Computed values

wurtzite GaN (space group P63mc), P on N's site, charge 0, C3v symmetry
functional: HSE06 at r²SCAN's lattice
mean P–Ga distance (defect P to 4 Ga neighbours): 2.204 Å

adsorbed SiCl(CH3)2 on Ru(0001)
functional: optB88-vdW//rev-vdW-DF2
remark: the same calculation in rev-vdW-DF2 missed its lab check
reaction energy of formation from gaseous CH4, SiH4, HCl and H2: -2.11 eV

first transition state in the aqueous cleavage of the Ta-N bond of TaO(OH)2-NHTaO(OH)2 (a cluster model of the oxidised surface of a nitride of Ta) by HO2⁻ (keeping its O-O bond), 3 further explicit waters, etchant at 1 mol/L, a path on which the metal first binds the new group; at this point: Ta-O forms and H transfer
functional: ωB97M-V/SMD//B3LYP-D4
Ta(central)–N(leaving) Wiberg index: 0.32
IAO net charge q(Ta) of the central atom: 1.92 e
IAO charge q(N) of the leaving atom: -1.01 e
WBI of the forming Ta–O bond: 0.04

Cl on O's site in amorphous InGaZnO4 (cooled at 3 K/ps), at an O site originally bonded to Zn at 2.02 Å, In at 2.07 Å, Zn at 2.10 Å, In at 2.12 Å, Fermi level at the conduction band minimum, against ½Cl2 and ½O2
functional: HSE06
remark: a learned potential made the glass; not checked against measurements; one site in one model; includes a lasting rearrangement of the glass
energy required to form the defect in charge state +1: 1.70 eV

polar orthorhombic (space group No. 29) Hf0.5Zr0.5O2 co-substituted with Ga (3.12% of cation sites) and Sc (3.12% of cation sites) plus compensating O-site vacancies (1.56% of O sites), stress-free, one quasi-random Hf15Zr15GaScO63 cell
functional: r2SCAN
remark: not checked against measurements
lattice constant a: 5.256 Å
cell length b: 5.044 Å
c-axis lattice constant: 5.080 Å

V (space group Im-3m), coherent twin boundary on (112), after sliding sideways from the ideal structure, under 3% compressive strain along the plane's normal, counting the work against that constant stress
functional: r2SCAN
remark: not checked against measurements; a lower, probably false magnetic state was set aside
fault energy per unit area: 230 mJ/m²

F-terminated bixbyite Y2O3(111) (3.1 F nm⁻²), reaction Y* + 3 F* + 3 Al(CH3)3(g) → Y vacancy + Y(CH3)3(g) + 3 AlF(CH3)2(g) at a top Y atom (originally bonded to 3 O and 3 F), 1.94 nm² cell
functional: HSE06-D3(BJ)//r²SCAN+rVV10
remark: r2SCAN+rVV10 missed its lab check on which materials etch
overall reaction energy, normalized per atom removed: 10.39 eV

Pbcn-HfO2 containing 6.25 at.% V (cation basis) and 3.12 at.% N (anion basis), stress-free, one quasi-random Hf30V2O62N2 cell
functional: HSE06 on r²SCAN+rVV10 geometries
remark: not checked against measurements
energy relative to the polar orthorhombic Pca2_1 phase: -22.4 meV per formula unit